DFT results

r2SCAN run on Hf4FeCo (I422, No. 97), (110) surface, a half-occupied layer of Hf termination above Hf finished: out-of-plane displacement of outer hafnium atoms (positive away from the slab centre) = -0.30 Å
HSE06 run on c-Si, complex formed by a substitutional Zn impurity and a H interstitial defect (remark: at or just beyond a band edge in HSE06) finished: E(+1/0) - E_VBM = -0.06 eV, E_CBM - E(+1/0) = 1.21 eV